First-principles data

With HSE, we obtain for SnO₂ [P3̄m1, #164] a theoretical Eg of 3.62 eV. In the lab, SnO2 (phase not stated) shows a band gap of 3.6 eV (macroscopic bulk).